Computed values

Calculations on a 2D sheet of Se2SnZn (two stacked monolayers, same orientation, selenium over hollow sites) with PET-OMAD-S+D3(BJ) (machine-learned potential) yield an interlayer binding energy of the bilayer of 0.536 J/m^2. Calculations on a 2D sheet of tin disulfide (2L, θ = 180°, S atop Sn) with PBE+D3(BJ) yield an interlayer binding energy of the bilayer of 0.299 J/m^2. Calculations on a 2D sheet of BiSbSe2Te (2L, θ = 180°, Se atop Sb) with PET-OMat-S+D3(BJ) (machine-learned potential) yield an interlayer binding energy of the bilayer of 0.337 J/m^2. Calculations on a 2D sheet of ordered In0.5Ga0.5S (2L, θ = 180°, S-over-hollow registry) with PET-OMat-S+D3(BJ) (machine-learned potential) yield an interlayer binding energy of the bilayer of 0.281 J/m^2. Calculations on a 2D sheet of molybdenum ditelluride (two stacked monolayers, same orientation, tellurium over hollow sites) with rev-vdW-DF2 (remark: doubtful) yield an interlayer binding energy of the bilayer of 0.321 J/m^2. With LDA, we obtain for a 2D sheet of MoSSe (two stacked monolayers, same orientation, sulfur over hollow sites) an interlayer binding energy of the bilayer of 0.311 J/m^2. Calculations on a sheet of GaSe (two layers, parallel, Se over Se) with r²SCAN+D3(BJ) yield an interlayer binding energy of the bilayer of 0.167 J/m^2. Calculations on a 2D sheet of lead bromide (bilayer, 0° twist, Br over deeper-lying Br) with optB88-vdW yield an interlayer binding energy of the bilayer of 0.240 J/m^2. Calculations on a 2D sheet of tungsten ditelluride (bilayer, 0° twist, Te atop Te) with rev-vdW-DF2 yield an interlayer binding energy of the bilayer of 0.213 J/m^2. Calculations on a sheet of SbGaSe2Te (two layers, turned 180°, Se over Sb) with PBE+D3(BJ) yield an interlayer binding energy of the bilayer of 0.440 J/m^2. With PBE+D3(BJ), we obtain for a sheet of GaS (two layers, parallel, S over Ga) an interlayer binding energy of the bilayer of 0.288 J/m^2. Calculations on a 2D sheet of tungsten disulfide (2L, θ = 180°, S atop W) with optB88-vdW yield an interlayer binding energy of the bilayer of 0.432 J/m^2. With PBE+D3(BJ), we obtain for a 2D sheet of SSeZr (2L, θ = 180°, Se atop S) an interlayer binding energy of the bilayer of 0.279 J/m^2. With PBE+D3(BJ), we obtain for a 2D sheet of SeTe2Y2 (2L, θ = 180°, Te atop Y) an interlayer binding energy of the bilayer of 0.365 J/m^2. Calculations on a 2D sheet of GaSSbSe2 (2L, θ = 180°, Se atop S) with PET-MAD-S 1.6+D3(BJ) (machine-learned potential) yield an interlayer binding energy of the bilayer of 0.212 J/m^2. With SevenNet-l3i5+D3(BJ) (machine-learned potential), we obtain for a 2D sheet of ordered AlSe0.5S0.5 (2L, θ = 180°, Se atop S) an interlayer binding energy of the bilayer of 0.152 J/m^2.